[r²SCAN] NpScSr2O6 [P2_1/c]: formation energy per atom = -3.47 eV atom⁻¹